Computed values

Nb-Mo compound Nb₈Mo (space group I4/mmm) by vdW-DF3-opt2 → theoretical band gap 0.0 eV